DFT results

## tetragonal ordered Ga$_{0.5}$Al$_{0.5}$Sb (P-4m2), Nb$_\text{Ga}$, ordered phase of the alloy, optimal growth conditions for incorporation, chemical potentials of -0.81 eV (Nb) and -0.3 eV (Ga) relative to their elemental references
r2SCAN+rVV10 with HSE06 band edges results
remark: the defect may not keep this charge in a larger cell; not checked against measurements
formation energy with Fermi level at valence band top (charge +2): 2.77 eV

## luzonite Ga3AlAs4 (P-43m), interstitial Ni, an ordered alloy, in the growth that favours it most, with chemical potentials relative to the elements of -0.35 eV for Ni
r2SCAN with HSE06 band edges results
remark: a lower state may be missing; the defect may not keep this charge in a larger cell; not checked against measurements
formation energy with Fermi level at valence band top (charge -1): 4.20 eV

## cubic ordered In$_{0.25}$Al$_{0.75}$P (P-43m), Ag$_\text{In}$, ordered phase of the alloy, optimal growth conditions for incorporation, chemical potentials of 0 eV (Ag) and -0.68 eV (In) relative to their elemental references
r2SCAN with HSE06 band edges results
remark: not checked against measurements
formation energy with Fermi level at valence band top (charge +1): 1.83 eV
formation energy with Fermi level at valence band top (charge 0): 2.13 eV
formation energy with Fermi level at valence band top (charge -2): 4.35 eV

## wurtzite zinc(II) oxide, Ir$_\text{Zn}$, under the most favourable growth conditions for the dopant, Δμ_Ir = 0 eV and Δμ_Zn = -1.86 eV relative to the elemental phases
r2SCAN with HSE06 band edges results
remark: not checked against measurements
formation energy with Fermi level at valence band top (charge +1): 1.55 eV

## cubic ordered Ga$_{0.75}$Al$_{0.25}$P (P-43m), Ti$_\text{Al}$, ordered phase of the alloy, optimal growth conditions for incorporation, chemical potentials of -1.6 eV (Ti) and -0.45 eV (Al) relative to their elemental references
r2SCAN with HSE06 band edges results
remark: the defect may not keep this charge in a larger cell; not checked against measurements
formation energy with Fermi level at valence band top (charge -2): 6.55 eV

## c-boron nitride, Pb$_\text{B}$, atoms exchanged with reservoirs of the pure elements
HSE06 hybrid DFT results
remark: not converged with the cell's size; not checked against measurements
formation energy with Fermi level at valence band top (charge 0): 16.55 eV

## ordered Hf$_{0.5}$Zr$_{0.5}$O$_2$ (P-1), Ca$_\text{Zr}$, ordered phase of the alloy, optimal growth conditions for incorporation, chemical potentials of -5.74 eV (Ca) and -9.04 eV (Zr) relative to their elemental references
r2SCAN with HSE06 band edges results
remark: not checked against measurements
formation energy with Fermi level at valence band top (charge 0): 3.47 eV
formation energy with Fermi level at valence band top (charge -2): 5.68 eV
formation energy with Fermi level in mid gap: 0.30 eV

## tetragonal ordered Mg$_{0.5}$Zn$_{0.5}$Se (P-4m2), vanadium substituting for Mg, ordered phase of the alloy, optimal growth conditions for incorporation, chemical potentials of -1.16 eV (V) and -1.95 eV (Mg) relative to their elemental references
r2SCAN+rVV10 with HSE06 band edges results
remark: not checked against measurements
formation energy with Fermi level at valence band top (charge +2): -0.69 eV
formation energy with Fermi level at valence band top (charge +1): -0.62 eV
formation energy with Fermi level at valence band top (charge 0): 1.17 eV
formation energy with Fermi level at valence band top (charge -1): 4.52 eV
formation energy with Fermi level in mid gap: 0.85 eV

## cubic ordered AlSb$_{0.125}$As$_{0.875}$ (F-43m), Ar$_\text{i}$, atomically ordered alloy, growth limit most favourable to defect formation, argon chemical potential of 0 eV measured from the element
r2SCAN with HSE06 band edges results
remark: a lower state may be missing; not checked against measurements
formation energy with Fermi level at valence band top (charge 0): 4.20 eV
formation energy with Fermi level in mid gap: 4.20 eV

## tetragonal ordered In$_{0.5}$Al$_{0.5}$P (P-4m2), B$_\text{Al}$, under the most favourable growth conditions for the dopant, Δμ_B = -0.26 eV and Δμ_Al = -0.79 eV relative to the elemental phases
r2SCAN with HSE06 band edges results
remark: not checked against measurements
formation energy with Fermi level at valence band top (charge +2): 2.31 eV
formation energy with Fermi level at valence band top (charge 0): 1.75 eV
formation energy with Fermi level in mid gap: 1.75 eV

## β-gallia, C$_\text{O}$, 4i Wyckoff site, 3 Ga neighbours, mean distance 1.87 Å, chemical potentials set to the elemental phases
HSE06 hybrid DFT results
remark: an unsure finite-size correction; not checked against measurements
formation energy with Fermi level at valence band top (charge +6): -4.70 eV

## monoclinic tungstic oxide (P2$_1$/c), Cd$_\text{W}$, Δμ_Cd = 0 eV, Δμ_W = 0 eV, relative to the elemental phases
r2SCAN with HSE06 band edges results
remark: not checked against measurements
formation energy with Fermi level at valence band top (charge -2): 13.63 eV
formation energy with Fermi level at valence band top (charge -3): 15.41 eV
formation energy with Fermi level at valence band top (charge -4): 16.66 eV
formation energy with Fermi level in mid gap: 10.27 eV

## monoclinic arsenic(III) selenide (P2$_1$/c), Ir$_\text{As}$, Wyckoff site 4e with 3 Se neighbors at an average distance of 2.43 Å, under the growth conditions most favorable to the defect, Δμ_Ir = -1.54 eV and Δμ_As = -0.34 eV relative to the elemental phases
r2SCAN+rVV10 with HSE06 band edges results
remark: a lower state may be missing; the defect may not keep this charge in a larger cell; not checked against measurements
formation energy with Fermi level at valence band top (charge +3): 2.67 eV

## A-type lanthanum(III) oxide, Ba$_\text{La}$, under the most favourable growth conditions for the dopant, Δμ_Ba = -4.49 eV and Δμ_La = -7.53 eV relative to the elemental phases
r2SCAN with HSE06 band edges results
remark: not checked against measurements
formation energy with Fermi level at valence band top (charge +1): 0.30 eV
formation energy with Fermi level at valence band top (charge -1): 2.21 eV
formation energy with Fermi level in mid gap: -0.43 eV

## monoclinic BiSbTe$_3$ (P2/m), N$_\text{Te}$, ordered alloy, Wyckoff 2n, coordinated by 1 Sb and 2 Bi at an average distance of 3.04 Å, most favourable growth limit, chemical potentials relative to the elemental phases of -1.03 eV (N) and -0.22 eV (Te)
r2SCAN+rVV10 with HSE06 band edges + a hydrogenic model with r2SCAN's band mass results
remark: an unsure finite-size correction; not checked against measurements
formation energy with Fermi level at valence band top (charge 0): 3.42 eV

## tetragonal ordered AlSb$_{0.5}$As$_{0.5}$ (P-4m2), N$_\text{As}$, ordered phase of the alloy, optimal growth conditions for incorporation, chemical potentials of -2.87 eV (N) and -0.74 eV (As) relative to their elemental references
r2SCAN+rVV10 with HSE06 band edges results
remark: the defect may not keep this charge in a larger cell; not checked against measurements
formation energy with Fermi level at valence band top (charge -1): 4.26 eV
formation energy with Fermi level at valence band top (charge -2): 6.14 eV

## wurtzite CdSe (P63mc), I on Se's site, in the growth that favours it most, with chemical potentials relative to the elements of -1.06 eV for I and -1.45 eV for Se
r2SCAN+rVV10 with HSE06 band edges results
remark: not converged with the cell's size; not checked against measurements
formation energy with Fermi level at valence band top (charge +1): -1.12 eV
formation energy with Fermi level in mid gap: -0.32 eV

## YAG (Y3Al5O12) (Ia-3d), interstitial Ag, in the growth that favours it most, with chemical potentials relative to the elements of 0 eV for Ag
r2SCAN with HSE06 band edges results
remark: a lower state may be missing; the guest may have taken a host atom's site; not checked against measurements
formation energy with Fermi level at valence band top (charge -1): 13.61 eV

## CuAu-ordered GaAlAs2 (P-4m2), Fe on Al's site, an ordered alloy, in the growth that favours it most, with chemical potentials relative to the elements of -0.04 eV for Fe and -1.07 eV for Al
r2SCAN with HSE06 band edges results
remark: not checked against measurements
formation energy with Fermi level at valence band top (charge 0): 0.94 eV
formation energy with Fermi level at valence band top (charge -1): 1.86 eV
formation energy with Fermi level at valence band top (charge -2): 3.80 eV
formation energy with Fermi level in mid gap: 0.94 eV

## cubic cerium(IV) oxide, Au$_\text{i}$, dopant-favourable growth limit, μ_Au − μ_Au(elemental) = 0 eV
r2SCAN with HSE06 band edges results
remark: a lower state may be missing; not checked against measurements
formation energy with Fermi level at valence band top (charge +3): -0.55 eV
formation energy with Fermi level at valence band top (charge +2): 1.14 eV
formation energy with Fermi level at valence band top (charge +1): 2.73 eV
formation energy with Fermi level in mid gap: 4.54 eV

## alpha-TeO2 (P41212), Er substituting for Te, dopant-favourable growth limit, (Δμ_Er, Δμ_Te) = (-8.85, -0.97) eV with respect to the elements
r2SCAN with HSE06 band edges results
remark: not converged with the cell's size; the guest's 4f shell is frozen; not checked against measurements
formation energy with Fermi level at valence band top (charge +2): 0.30 eV
formation energy with Fermi level at valence band top (charge +1): 1.16 eV
formation energy with Fermi level at valence band top (charge -1): 3.12 eV
formation energy with Fermi level in mid gap: 1.04 eV

## ScAl7N8 (Cm), Li on Sc's site, an ordered alloy, with the pure elements as reservoirs
HSE06 hybrid DFT results
remark: a hybrid suits this metal reservoir poorly; not checked against measurements
formation energy with Fermi level at valence band top (charge -2): 9.68 eV

## orthorhombic silicon carbodiimide nitride (Aea2), Ag$_\text{C}$, atoms exchanged with reservoirs of the pure elements
HSE06 hybrid DFT results
remark: not checked against measurements
formation energy with Fermi level at valence band top (charge -3): 15.92 eV

## normal spinel magnesium aluminum oxide, Si$_\text{i}$, atoms exchanged with reservoirs of the pure elements
HSE06 hybrid DFT results
remark: a lower state may be missing; not checked against measurements
formation energy with Fermi level at valence band top (charge +2): -1.08 eV
formation energy with Fermi level at valence band top (charge 0): 9.61 eV
formation energy with Fermi level at valence band top (charge -1): 15.54 eV
formation energy with Fermi level at valence band top (charge -2): 21.81 eV